Computed values

compound, system, method, remark, pressure coefficient of ε(+2/+1) − EV [meV/GPa], "shift per unit pressure of the (+2/+1) trap depth measured from the conduction band edge, EC − ET [meV/GPa]"
rhombohedral LaAlO3, "Cr_{Al}, most stable geometry for each charge state", DD-r2SCAN, "rough, as the host's stress is far from linear; not checked against measurements", 3, -12